AM05 run on Au₂Al₂C₃ (space group R3m) finished: computed band gap = 0.0 eV